| Crystal | Case | Method | Remark | Result |
|---|---|---|---|---|
| a-InGaZnO (In:Ga:Zn = 2:1:3) | Zn atom (bonded to 4 O; 3.73 Å from the defect) at an O vacancy (charge 0; the missing O was bonded to 1 In and 2 Zn; nearest metals Zn at 1.2 Å, In at 1.8 Å, Zn at 2.5 Å, Zn at 3.3 Å and Zn at 3.3 Å) | r²SCAN | such values missed their lab check; a learned potential made the glass | zinc-67 quadrupolar coupling C_Q -22.2 MHz; asymmetry parameter of the nuclear quadrupole interaction 0.37 |
| amorphous Ga-Zn oxide (Ga:Zn = 2:1) | Zn atom (bonded to 4 O at 1.91 to 2.09 Å) (the higher in coupling of 2 such), defect-free, quenched sample 3 | r2SCAN with semicore states | such values missed their lab check; a learned potential made the glass | zinc-67 quadrupolar coupling C_Q 25.0 MHz |
| amorphous In-Zn oxide (In:Zn = 1:3) | Zn atom (bonded to 4 O; 3.45 Å from the defect) at an O vacancy (charge 0; the missing O was bonded to 2 In and 1 Zn; nearest metals Zn at 1.2 Å, In at 1.9 Å, In at 2.1 Å, Zn at 3.2 Å and Zn at 3.4 Å) | r²SCAN | such values missed their lab check; a learned potential made the glass | zinc-67 quadrupolar coupling C_Q 12.3 MHz; asymmetry parameter of the nuclear quadrupole interaction 0.73 |
| a-InGaZnO (In:Ga:Zn = 3:1:1) | Zn atom (bonded to 4 O; 2.89 Å from the defect) at an O vacancy holding one H (charge +1; as H on metal; the missing O was bonded to 3 In and 1 Zn; nearest metals In at 2.1 Å, In at 2.2 Å, Zn at 2.6 Å, In at 2.7 Å and Zn at 2.9 Å) | r²SCAN | such values missed their lab check; a learned potential made the glass; the sign means little, as η is near 1 | zinc-67 quadrupolar coupling C_Q 20.4 MHz; asymmetry parameter of the nuclear quadrupole interaction 0.94 |
| amorphous Ga-Zn-O with Ga:Zn = 1:1 | Zn atom (bonded to 4 O; 3.90 Å from the defect) at interstitial H (charge -1; as H on metal; nearest metals Zn at 1.6 Å, Zn at 1.7 Å, Ga at 3.2 Å, Ga at 3.2 Å and Ga at 3.5 Å) | HSE06 on r2SCAN geometries | such values missed their lab check; a learned potential made the glass; usually not the lowest form at this charge; includes a lasting rearrangement of the glass | zinc-67 quadrupolar coupling C_Q 25.3 MHz |
| amorphous Ga-Zn oxide (Ga:Zn = 1:2) | Zn atom (bonded to 4 O at 1.95 to 2.00 Å), defect-free, quenched sample 6 | LAK on r2SCAN geometries | such values missed their lab check; a learned potential made the glass; the sign means little, as η is near 1 | zinc-67 quadrupolar coupling C_Q -17.5 MHz |
| amorphous In-Zn-O with In:Zn = 1:5 | Zn atom (bonded to 4 O at 1.95 to 2.11 Å), undefected host, quenched structure no. 4 | LAK on r2SCAN geometries | such values missed their lab check; a learned potential made the glass | zinc-67 quadrupolar coupling C_Q 30.1 MHz |
| InGaZnO4 quenched into the amorphous state at 3 K ps⁻¹ | Zn atom (bonded to 4 O at 1.91 to 2.00 Å), undefected host, quenched structure no. 6 | LAK on r2SCAN geometries | such values missed their lab check; a learned potential made the glass | zinc-67 quadrupolar coupling C_Q -16.7 MHz |
| amorphous In-Ga-Zn oxide (In:Ga:Zn = 1:3:6) | Zn atom (bonded to 4 O; 2.37 Å from the defect) at interstitial H (charge +1; as a hydroxyl; nearest metals Zn at 2.3 Å, Zn at 2.4 Å, Ga at 2.5 Å, Zn at 2.6 Å and Ga at 2.7 Å) | r²SCAN | such values missed their lab check; a learned potential made the glass | zinc-67 quadrupolar coupling C_Q -17.0 MHz; asymmetry parameter of the nuclear quadrupole interaction 0.76 |
| amorphous Ga-Zn oxide (Ga:Zn = 5:1) | Zn atom (bonded to 4 O; 3.52 Å from the defect) at an O vacancy with one H 2.1 Å away (charge -1; as H on metal; the missing O was bonded to 3 Ga; the metals nearest to the vacant site are Ga at 1.5 Å, Ga at 1.7 Å, Ga at 2.5 Å, Ga at 3.5 Å and Zn at 3.5 Å) | HSE06 on r2SCAN geometries | such values missed their lab check; a learned potential made the glass; metals trap two of the electrons | zinc-67 quadrupolar coupling C_Q 41.4 MHz |
| amorphous Ga-Zn-O with Ga:Zn = 1:5 | Zn atom (bonded to 4 O; 2.38 Å from the defect) at interstitial H (charge -1; as a hydroxyl; nearest metals Zn at 2.4 Å, Zn at 2.5 Å, Zn at 2.5 Å, Zn at 2.6 Å and Ga at 2.8 Å) | LAK on r2SCAN geometries | such values missed their lab check; a learned potential made the glass; metals trap two of the electrons, and in HSE06 such forms are almost never as stable as charge +1; includes a lasting rearrangement of the glass; the sign means little, as η is near 1 | zinc-67 quadrupolar coupling C_Q -15.1 MHz |
| a-InGaZnO (In:Ga:Zn = 2:3:1) | Zn atom (bonded to 4 O at 1.95 to 2.05 Å), undefected host, quenched structure no. 7 | LAK on r2SCAN geometries | such values missed their lab check; a learned potential made the glass | zinc-67 quadrupolar coupling C_Q -11.6 MHz |